First-principles data

Task: estimate the PET-OMat-S (machine-learned potential) result for trigonal Co$_2$NiSi$_6$ (space group #164).
Answer: heat of formation -0.44 eV atom⁻¹